Computed values

[r2SCAN] K2HgPu3O12 (P-1, #2): μ_0M_s = 0.074 T
[r2SCAN+U] NaV4O10 (P-1, #2): μ_0M_s = 0.060 T
[r2SCAN] BaLaZnAmO5 (Fmmm, #69): μ_0M_s = 0.52 T
[r2SCAN] RbBaFeH6 (F-43m, #216): μ_0M_s = 0.090 T